HSE12+SOC run on Mo3CuAl2 in Pm, on the lattice of Ti3CuAl2 finished: theoretical Eg = 0.00 eV
HSE06 run on intermetallic YGa2 in Cmcm, #63, cell parameters taken from ScGa2 finished: min. optical phonon freq. at Γ (imag. as negative) = 50.29 cm^-1
HSE06 run on copper mercury scandium selenide CuHg2ScSe4 in I-4, #82 finished: theoretical Eg = 1.59 eV
MACE-MPA-0 (machine-learned potential) run on S1 Te1 Tl1 in P1, #1 finished: min. optical phonon freq. at Γ (imag. as negative) = 31.20 cm^-1
r²SCAN run on In4 N2 P1 Sb1 in P3m1, #156, -1% (0001) biaxial strain (remark: doubtful: the k-mesh, or the interpolation on it, may be too coarse) finished: unit-cell edge length c = 13.37 Å, longest In–X distance (X = first-shell neighbor) = 2.726 Å
SevenNet-0 (machine-learned potential) run on Co3PtN in Pm-3m, -2% biaxial strain in the (001) plane (remark: without LO-TO splitting) finished: highest Γ-point phonon frequency = 478 cm^-1
r²SCAN run on scandium indium aluminum nitride Sc2InAlN4 in R3m, #160 finished: theoretical lowest direct band-gap energy E_dir = 2.014 eV
MS2 run on intermetallic TiRhAl2 in P4/mmm, #123 (remark: doubtful: it includes the strain energy of another functional's geometry) finished: formation energy = -0.72 eV/atom
r²SCAN run on LiNbO3-type LiTaO3, at a pressure of 5 GPa finished: volumetric change = -3.406 %
r²SCAN run on As1 In2 P1 in R3m, #160, +1% (0001) biaxial strain finished: cell volume per atom = 27.5 Å³/atom
PET-OMat-S (machine-learned potential) run on manganese aluminum germanide Mn4Al3Ge in P4/mmm, #123 (remark: doubtful: it relaxed to a cell whose proportions differ from the given one's by over 8%) finished: C11 = 147.0 GPa, C12 = 153.6 GPa, C13 = 128.3 GPa, C33 = 207.8 GPa, C44 = 84.62 GPa
PET-OMAD-S (machine-learned potential) run on lithium mercury tin telluride Li2HgSnTe4 in I-42m, #121 finished: cell volume per atom = 32.0 Å³/atom
r²SCAN run on As1 Cs1 K2 O4 in I-42m, #121, at a pressure of 2.5 GPa (remark: doubtful: two programs disagree under PBEsol) finished: shortest As–neighbor distance in the first coordination shell = 1.696 Å, longest As–X distance (X = first-shell neighbor) = 1.696 Å
HISS run on intermetallic ScNi4Cu in F-43m, #216, at a pressure of 4 GPa finished: min. optical phonon freq. at Γ (imag. as negative) = 124.2 cm^-1
rSCAN run on cubic ZrPt3 finished: density of states within about 0.2 eV of the Fermi energy = 0.172 states/eV per atom, average Fermi velocity = 3.814 10⁵ m/s
MACE-MPA-0 (machine-learned potential) run on Ag1 Bi1 In2 Ni1 Sb1 in C2, #5, at a pressure of 8 GPa (remark: without LO-TO splitting) finished: highest Γ-point phonon frequency = 192 cm^-1
PBEsol run on F2 O1 Se2 Sr2 Zn2 in I4/mmm, #139 finished: electron band mass = 0.34 m_0
vdW-DF2 run on barium titanium oxide Ba3Ti2O7 in Fmm2, #42, under uniaxial strain of -1.5% in the [010] direction finished: theoretical Eg = 2.44 eV
WC run on ScZrSi2Bi2 in P4mm finished: theoretical Eg = 0.00 eV
r2SCANh run on Al5As2Sb3 in I-4m2, -2% biaxial strain in the (001) plane finished: theoretical Eg = 1.58 eV
r²SCAN run on cadmium zinc sulfide CdZn2S3 in Cc, #9, at a pressure of 8 GPa finished: min. optical phonon freq. at Γ (imag. as negative) = 43.89 cm^-1, mean high-frequency relative permittivity = 5.506, n∞ (orientational average) = 2.346
PBEsol run on LaYPd2 in P4/mmm, on the lattice of LaYAg2 finished: density of states within about 0.2 eV of the Fermi energy = 0.868 states/eV per atom, average Fermi velocity = 4.370 10⁵ m/s, intraband plasma frequency ωp (isotropic average) = 5.066 eV, ħω_p,ab = 5.155 eV, free-carrier plasma energy in the c direction = 4.884 eV, ρ0λ averaged over transport directions = 10.34 10⁻¹⁶ Ω m²
r²SCAN run on intermetallic RuPt7 in Fm-3m, #225 finished: cell volume per atom = 15.1 Å³/atom
PET-OMat-S (machine-learned potential) run on B2Ga2Al3Sb7 in R3m finished: cell volume per atom = 26.8 Å³/atom